compound & case & method & remark & result \\
\hline
V_O defect in the interface region of a-HfO$_2$ on a-Al$_2$O$_3$ & z = 0.5 Å into a-Al$_2$O$_3$ (z = 0 at interface 2), bonding neighbors: 2 Al, 1 Hf, E$_F$ = 0 at the a-HfO$_2$ VBM, O$_2$ molecules as chemical potential reference & DFT-HSE06 & one site in one model; not checked against measurements & formation energy (charge +1) 2.79 eV; formation energy (charge 0) 5.61 eV; formation energy (charge -1) 10.65 eV; formation energy (charge -2) 15.53 eV \\
CH$_3$O/C49-TiSi$_2$(021) (Si-terminated, a < c < b) & - & rev-vdW-DF2 & this method missed its lab check & formation energy (against CH4(g), H2O(g) and H2(g)) -0.38 eV \\